First-principles data

| Compound | Space group | System | Functional | Remark | Result |
|---|---|---|---|---|---|
| amorphous oxide with a metal composition of In:Ga:Zn = 3:2:1 | - | Ga atom (neighbours O at 1.86, 1.89, 1.91 and 2.04 Å; H at 1.81 Å; nearest metal In at 3.04 Å; 1.81 Å from the defect) at interstitial H (charge -1; as H on metal; nearest metals Ga at 1.8 Å, In at 2.0 Å, Zn at 2.4 Å, In at 2.5 Å and Ga at 2.8 Å) | LAK on r2SCAN geometries | such values missed their lab check; a learned potential made the glass; usually not the lowest form at this charge; includes a lasting rearrangement of the glass | ⁷¹Ga quadrupolar coupling constant C_Q 18.3 MHz; asymmetry parameter η of the electric field gradient tensor 0.34 |
| gaseous ZrF4(PH3) | - | name: tetrafluoro(phosphine)zirconium | ωB97M-V//ωB97X-D3(BJ) | not checked against measurements | VIE 11.64 eV; AIE (cation is a loosely bound fragment complex) 9.71 eV; EA_adiab 0.28 eV; vertical photodetachment energy of the anion 1.22 eV |
| OH-terminated amorphous SiO2 (4.1 OH nm⁻²) | - | tetrakis(dimethylamido)molybdenum adsorbed on a full inhibitor layer of acetic acid (bound by AcOH + OH* → C2H3O2* + H2O; 3.4 per nm²), less one molecule per cell,, lateral cell area: 1.45 nm² | rev-vdW-DF2//r2SCAN+rVV10 | not checked against measurements; one patch of a glass that a learned potential made; the slab has a lower form | E_ads of the molecule (negative = bound) -0.61 eV |
| gaseous Rh(CO)3(NO) | - | name: tricarbonyl(nitrosyl)rhodium | r2SCAN-D4//ωB97X-D3(BJ) | not checked against measurements | adiabatic ionization energy 8.21 eV; vertical EA 0.54 eV; vertical photodetachment energy of the anion 2.23 eV |
| InGaZnO4 (amorphous, quench rate = 3 K/ps) | - | O atom (bonded to 2 In and 1 Ga; to 2 In and 2 Ga without the defect; 3.07 Å from the defect) at an O vacancy holding one H (charge +1; as H on metal; the missing O was bonded to 1 In, 1 Ga and 2 Zn; nearest metals Zn at 1.7 Å, Zn at 1.8 Å, Ga at 2.1 Å, In at 3.0 Å and Zn at 3.2 Å) | LAK on r2SCAN geometries | such values missed their lab check; a learned potential made the glass; includes a lasting rearrangement of the glass | nuclear quadrupole coupling constant C_Q of ¹⁷O -3.95 MHz |
| CH2CHOH adsorbed on the Cu(111) surface | - | - | rev-vdW-DF2 | this method missed its lab check | Ead (negative = bound) -0.49 eV; formation energy relative to CH4(g), H2O(g) and H2(g) 2.47 eV |
| Au monomer at a B step, the kind with triangular microfacets, on Au(111) | - | - | DFT-PBEsol | the same calculation in r2SCAN+rVV10 missed its lab check on barriers | terrace hopping barrier, upper terrace 0.119 eV; migration barrier along the step bottom, by hopping 0.411 eV; activation energy for hopping down over the step edge, starting at the upper edge 0.312 eV; EES (hopping), descent saddle relative to terrace saddle 0.022 eV; step-descent barrier by exchange, from the upper step edge 0.380 eV; Ehrlich–Schwoebel barrier for exchange (step-descent saddle energy minus terrace saddle energy) 0.091 eV |
| isolated Nb atom on defective free-standing ML 1T-ZrS2 (one V_S, upper S sublayer) | - | at its adsorption site for approach from above | r2SCAN+rVV10 | this method missed its lab check | Δz from the sheet mid-plane (positive upward) 2.19 Å |
| amorphous WO3 with 4.1 OH/nm² (model of the native oxide on W) | - | MoO2Cl2 adsorbed on a full inhibitor layer of acetic acid (bound by AcOH + OH* → C2H3O2* + H2O; 3.4 per nm²), lateral cell area: 1.46 nm² | optB88-vdW//r2SCAN+rVV10 | not checked against measurements; one patch of a glass that a learned potential made | E_ads of the molecule (negative = bound) -0.99 eV |
| dissociative electron ionisation of an isolated GeH2FCl molecule giving neutral GeH2F, Cl⁺ and 2 outgoing electrons | - | - | r2SCAN-D4//ωB97X-D3(BJ) | not checked against measurements | thermochemical onset at 0 K 17.17 eV |
| ZB indium phosphide | - | iron dopant on an indium site, neutral charge state, spin magnetic moment 5 μB | DFT-HSE06 | - | Fe self-force constant (same in all directions) 8.4 eV/Å² |
| germanium | P63/mmc | Hf on Ge's site at the I3 (T2) stacking fault on (0001), charge state 0 | r2SCAN (VASP) | - | net atomic charge of Hf from Bader analysis, site nearest the fault plane 1.5 e; minimum Hf–Ge separation for the site nearest the fault plane 2.590 Å; off-site shift Δr(Hf) at the site closest to the fault 0.03 Å; Bader charge of Hf far from the fault 1.5 e; shortest nearest-neighbour distance d(Hf–Ge) at a site remote from the fault 2.594 Å; off-site shift Δr(Hf) at a site remote from the fault 0.01 Å |
| the gas-phase dissociative electron attachment e⁻ + InMe2(OMe) → InMe2 + OCH3⁻ | - | - | PBE0-D3(BJ)//ωB97X-D3(BJ) | not checked against measurements | thermochemical onset at 0 K 1.79 eV |
| hydroxylated m-ZrO2(-111) at a bridging OH coverage of 4.5 nm⁻² | - | C atom (in C3H9Si; bonded to 3 H and Si; one of 3 alike) of reacted SiMe3Cl (split into C3H9Si (on O) and Cl (on Zr)), coverage 0.75 × 10¹⁴ cm⁻² | r2SCAN ΔSCF on r2SCAN+rVV10 geometries | its lab check passed, but had no case like this; other products may be lower | C 1s BE (vs. E_vac of the adsorbate-free surface, one-point calibration to experiment) 289.11 eV |
| gaseous GaMe(NH3) | - | name: ammine(methyl)gallium | B2GP-PLYP-D3(BJ)//ωB97X-D3(BJ) | not checked against measurements | VIE 6.94 eV; adiabatic ionization energy 6.60 eV |
| reaction SiHCl2* → SiHCl* + Cl* on Ru/Si-terminated CsCl-type RuSi(110) | - | - | optB88-vdW//rev-vdW-DF2 | not checked against measurements | ΔrE for separately adsorbed species 0.54 eV |
| N(CH3)2 adsorbed on the Mo(321) surface | - | - | rev-vdW-DF2 | - | minimum adsorbate–surface N–Mo distance 2.16 Å; r_max(C–H), adsorbate-internal bonds 1.11 Å; C–N bond length in the adsorbate 1.48 Å |
| the reaction COOH* → COH* + O* on Ru(10-15) | - | - | RPBE//rev-vdW-DF2 | not checked against measurements | ΔrE for separately adsorbed species -0.27 eV |
| wurtzite Al0.67Sc0.33N with 16.7% La on the cation sublattice | - | (0001)-oriented film at -1% biaxial strain, single Al24Sc16La8N48 special quasirandom structure, monodomain | DFT-PBEsol | the same calculation in r2SCAN+rVV10 missed its lab check | piezoelectric charge constant d33,f of a clamped film, perpendicular to the film plane 10.74 pm/V |
| rock salt magnesium oxide | - | antimony dopant on a magnesium site, +1 charge state, 1 × 10²⁰ defects per cm³, excluding phonon scattering by free carriers | HSE06 (partly with r2SCAN force constants) + T-matrix and Boltzmann transport | the same calculation in r2SCAN missed its lab check on dopants that give free carriers; the defect's scattering is probably a little low | κ_lat at room temperature with the defect modeled as a pure force-constant perturbation 41.9 W m⁻¹ K⁻¹ |
| gaseous FeH2(CO)2⁺ | - | rearranged, cation of: dicarbonyldihydridoiron | ωB97M-V//ωB97X-D3(BJ) | - | spin degeneracy of the electronic ground state 4 |
| beta-silicon nitride | - | titanium dopant on a silicon site, spin-polarized, total moment 1 μB at charge state -1 and 2 μB at charge state -2 | HISS | such values missed their lab check | emission FWHM at 0 K for hole capture in charge state -2 0.56 eV |
| AlTi2N | P63/mmc | molybdenum interstitial defect | optB86b-vdW on r2SCAN geometries | not checked against measurements; it pushes an atom of Al off its site | impurity formation energy of Mo with μ_Mo = E_bulk(Mo) 3.29 eV |
| *AlBrCl3 → *AlCl3 + *Br on the Al/Sc-terminated Al3Sc(111) facet | - | - | rev-vdW-DF2 | - | transition-state Al–Br bond length for the bond being broken 2.53 Å; magnitude of the imaginary frequency at the transition state in the rigid-slab approximation 80 1/cm; net QTAIM charge on the adsorbate in the transition state -0.94 e; ZPE correction to Ea,fwd -0.01 eV |
| the reaction CH3N* → CH3* + N* on Al-terminated Al3Ti(110) | - | - | harmonic transition-state theory on optB88-vdW//rev-vdW-DF2 | the same calculation in rev-vdW-DF2 missed its lab check on barriers | log10 of the rate constant of the forward reaction in s⁻¹ at 200 °C -4.6; log10 of the rate constant of the forward reaction in s⁻¹ at 300 °C -1.4; log10 of the rate constant of the forward reaction in s⁻¹ at 400 °C 0.9; lg(k_rev/s⁻¹) at 300 °C, site-normalised, unit coverages -2.9 |
| clean AlN(11-20) slab | - | neutral Y atom on Al's site, periodic cell with a 1.07 nm² cross section | r2SCAN+rVV10 | - | change in the cell's outward dipole (with Y in the top atomic layer, from the slab with Y in the fifth atomic layer) 0.42 e Å; change in the cell's outward dipole (with Y in the second atomic layer, from the slab with Y in the fifth atomic layer) -0.01 e Å; change in the cell's outward dipole (with Y in the third atomic layer, from the slab with Y in the fifth atomic layer) 0.07 e Å; change in the cell's outward dipole (with Y in the fourth atomic layer, from the slab with Y in the fifth atomic layer) -0.01 e Å |
| nickel monosilicide | Pnma | dissolved Co, chemical potentials bounded by the elemental phases or spontaneous vacancy formation, competing compounds not considered | RPBE on r2SCAN geometries | the same calculation in r2SCAN missed its lab check | Q (V_Ni mechanism, equilibrium, Ni-rich, from the most stable site) 4.31 eV; activation energy for Ni-vacancy-mediated diffusion at equilibrium under Si-rich conditions, referenced to the most stable site 3.38 eV |
| polar orthorhombic (Pca21) Hf0.5Zr0.5O2 with Mg on 3.12% of the cation sites and compensating vacancies on 1.56% of the O sites | - | clamped to the polar phase's (111) plane at -1% biaxial strain, in its own lowest orientation, one quasi-random Zr16Hf15MgO63 cell | r2SCAN+rVV10 | not checked against measurements | minimum pseudocubic lattice parameter 5.028 Å; intermediate axis length of the pseudocubic unit cell 5.056 Å; pseudocubic long-axis length 5.219 Å |
| adsorbed HfCl4 on an unsupported MoSe2 monolayer | - | molecularly adsorbed at 0.66 per nm² | HSE06-D3//r2SCAN+rVV10 | not checked against measurements | energy of adsorption, negative when adsorption is favorable -0.80 eV |
| fcc silver | - | oxygen interstitial migration, path: the lowest for long-range travel | DFT-PBEsol | - | diffusion barrier 0.50 eV |
| alpha-Al2O3 | R-3c | As on Al's site, charge -3, spin 1/2, about C1 symmetry, nucleus: Al with 6 O at 1.83 to 1.98 Å, 4.56 Å from the atom with the most spin | DD-PBE0 on HSE06 geometries | this charge is never the stable one | ²⁷Al CQ -3.10 MHz; Voronoi atomic spin population ρ 0.006 electrons |
| Chevrel-phase Mo6YS8 | R-3 | r2SCAN lattice parameters and atomic positions | DFT-r2SCAN | - | ballistic conductance per unit area across the (0001) plane 0.249 ×10¹⁵ S/m²; ballistic conductance per unit area across the (10-10) plane 0.0959 ×10¹⁵ S/m²; ballistic conductance per unit area across the (11-20) plane 0.0957 ×10¹⁵ S/m²; ballistic conductance per unit area across the (10-11) plane 0.163 ×10¹⁵ S/m² |